* clean copper (111) versus OH-terminated amorphous SiO2 (4.1 OH/nm²), initial uptake of bis(tert-butylimido)bis(dimethylamido)molybdenum with no inhibitor, precursor partial pressure 10 Pa: transition-state theory on r2SCAN+rVV10 (no better than guessing on published processes) (remark: this method missed its lab check on sticking probabilities; first steps on ideal surfaces, not a film's selectivity; one patch of a glass that a learned potential made; the limits are for a further step that takes 1 s or no time; the slab has a lower form; this approach missed its lab check on selectivity; uptake on SiO2 may be too high) lower bound on the uptake rate on Cu(111) relative to that on SiO2 at 350 °C, as log10 -1.3